First-principles data

- AgInScY (space group F-43m, cubic), neutral Ag_In defect, 32-atom cell, from the pure elements: DFT-PBEsol formation energy E_f 0.60 eV
- Ag3Al2Sr (space group Cmcm, orthorhombic), neutral V_Ag defect (8-fold site), 24-atom cell, from the pure elements: DFT-PBEsol formation energy E_f 1.06 eV
- Na3LiI4 (space group Cmmm), neutral Na vacancy (site 1 of 2), 32-atom cell, from the pure elements: DFT-PBEsol formation energy E_f 3.50 eV
- AuNi4Sc (space group F-43m, cubic), neutral Ni_Au defect, 24-atom cell, from the pure elements: BEEF-vdW (remark: doubtful: it includes the strain energy of another functional's geometry) formation energy E_f 0.60 eV
- Nb7Ta (space group I4/mmm, tetragonal), neutral V_Nb defect (site 1 of 3), 32-atom cell, Ta-rich: DFT-r2SCAN formation energy E_f 3.05 eV
- Ge2Se8SiSn (space group P-4, tetragonal), neutral Sn_i defect, 48-atom cell, from the pure elements: DFT-PBEsol formation energy E_f 0.38 eV
- HfIrRh2 (space group P4/mmm, tetragonal), neutral O_i defect, 32-atom cell, from the pure elements: MACE-MPA-0 (machine-learned potential) formation energy E_f -0.38 eV
- Mo3W5 (space group Pmm2, orthorhombic), neutral W_Mo defect (next to 4 Mo and 4 W), 32-atom cell, W-rich: OFR2 (remark: doubtful: it includes the strain energy of another functional's geometry) formation energy E_f -0.02 eV
- AlCo6Ta (space group P-6m2, hexagonal), neutral V_Co defect (site 2 of 2), 24-atom cell, from the pure elements: DFT-PBEsol formation energy E_f 1.61 eV
- AgCu3In (space group P-1, triclinic), neutral Cu_In defect, 30-atom cell, from the pure elements: DFT-r2SCAN formation energy E_f 0.44 eV
- Ga4PdRh2Y (space group R-3m, rhombohedral), neutral Ga_Pd defect, 32-atom cell, from the pure elements: DFT-HSE06 (remark: doubtful: it includes the strain energy of another functional's geometry) formation energy E_f 2.39 eV
- As4In6PSb (space group P3m1, trigonal), neutral V_As defect (site 2 of 4), 36-atom cell, from the pure elements: r²SCAN+D3(BJ)-ATM (remark: doubtful) formation energy E_f 2.86 eV
- Ca8Sb5Te (space group I-4, tetragonal), neutral V_Sb defect (site 1 of 2), 28-atom cell, from the pure elements: PET-OMat-S (machine-learned potential) formation energy E_f 1.63 eV
- Mg2Pd (space group I4_1/amd, tetragonal), neutral V_Mg defect (14-fold site), 48-atom cell, Mg-rich: DFT-HSE06 (remark: doubtful: it includes the strain energy of another functional's geometry) formation energy E_f 1.68 eV
- AlAu6La2 (space group P-3m1, trigonal), neutral H_i defect, 27-atom cell, from the pure elements: r²SCAN+D3(BJ)-ATM formation energy E_f 1.29 eV
- FeRh2S4 (space group I4_1/amd, tetragonal), neutral V_Rh defect, 28-atom cell, from the pure elements: DFT-HSE06 (remark: doubtful: it includes the strain energy of another functional's geometry) formation energy E_f 1.66 eV
- Bi3Pd4 (space group I4/mmm, tetragonal), neutral V_Pd defect (14-fold site), 35-atom cell, Pd-rich: DFT-PBEsol formation energy E_f 0.43 eV
- Ga2NTi3 (space group P4_132, cubic), neutral V_N defect, 24-atom cell, from the pure elements: DFT-PBEsol formation energy E_f 4.43 eV
- Ca3ZnAl3Ge2 (space group P-62m), neutral Al-on-Ge antisite, 27-atom cell, from the pure elements: OFR2 (remark: doubtful: it includes the strain energy of another functional's geometry) formation energy E_f 1.00 eV
- MoTa2W4 (space group Cm, monoclinic), neutral Mo_Ta defect (next to 1 Mo, 2 Ta and 5 W), 28-atom cell, from the pure elements: DFT-PBEsol formation energy E_f 0.07 eV
- Ti2InN (space group R3m), neutral B interstitial, 28-atom cell, from the pure elements: DFT-PBEsol formation energy E_f 2.02 eV
- NaPPdS4 (space group Fmmm, orthorhombic), neutral Pd_i defect, 28-atom cell, from the pure elements: DFT-PBEsol formation energy E_f 0.99 eV
- CuIn2MnS4 (space group I-42m, tetragonal), neutral V_In defect, 32-atom cell, from the pure elements: DFT-r2SCAN formation energy E_f -1.29 eV
- Ti2WGe2 (space group P4/mbm), neutral N interstitial, 30-atom cell, from the pure elements: DFT-HSE06 (remark: doubtful: it includes the strain energy of another functional's geometry) formation energy E_f -0.37 eV